Calculated properties

Compound  Space group  Case  Theory  Remark  Result
cesium lead bromide  Cmcm  -  DFT-HSE06  -  formation energy -1.46 eV per atom
SrRuTeO6  P312  external pressure of 5 GPa  MACE-MPA-0 (machine-learned potential)  without LO-TO splitting  highest zone-center phonon 619 cm⁻¹